First-principles data

Q: What does HSE12 give for a free-standing 2D crystal of diarsenic trioxide?
A: The ionization potential (IP) is 7.06 eV.

Q: What does DFT-HSE06 give for the (10-10) surface of Ga3As2Sb [P31m] (18.5 Å film)?
A: The ionization potential (IP) is 5.00 eV.